r2SCAN+rVV10 run on Ba2CaAl2P4 in C2/m, self-trapped electron (remark: no self-trapped carrier was found) finished: trapping energy = 0.00 eV
DFT-r2SCAN run on monoclinic zirconia in P21/c, self-trapped hole finished: trapping energy = 0.36 eV, Et − Ev = 1.11 eV, energy cost of the lattice distortion = 0.75 eV, barrier height for site-to-site hopping = 0.04 eV
DFT-r2SCAN run on Ba5V3O12F in P63/m, self-trapped hole finished: trapping energy = 0.62 eV, Et − Ev = 1.55 eV, energy cost of the lattice distortion = 0.93 eV
DFT-r2SCAN run on dysprosium iodate (Dy(IO3)3) in P21/c, self-trapped hole finished: trapping energy = 0.80 eV, Et − Ev = 2.35 eV, energy cost of the lattice distortion = 1.55 eV